Computed values

DFT (r2SCAN) predicts that a Zn atom (bonded to 4 O; to 5 O without the defect; 2.44 Å from the defect) at an O vacancy holding two H (charge +2; as one H on metal and a hydroxyl; the missing O was bonded to 3 In and 1 Zn; nearest metals In at 2.0 Å, In at 2.3 Å, In at 2.4 Å, Zn at 2.4 Å and Zn at 3.0 Å) in amorphous InGaZnO$_4$ (remark: such values missed their lab check; a learned potential made the glass) has a zinc-67 quadrupolar coupling C_Q of 21.9 MHz and an electric-field-gradient (EFG) asymmetry η of 0.76.